Computed values

1. phosphorus substituted for nickel at the (101) twin boundary in MnP-structured NiSi, boundary loaded with 0.99 solute atoms per nm²: r²SCAN (remark: not checked against measurements; a lower structure may exist) segregation energy relative to the equivalent site in bulk NiSi (negative if bound), most stable site -1.97 eV